Computed values

| crystal | symmetry | functional | DOS within ~0.2 eV of EF [states/eV per atom] | near-EF spin polarization [%] | highest spin moment of any atom [μ_B] |
|---|---|---|---|---|---|
| rhombohedral Ir4Fe | R-3m, No. 166 | r2SCAN-L | 0.996 | -10.20 | 2.738 |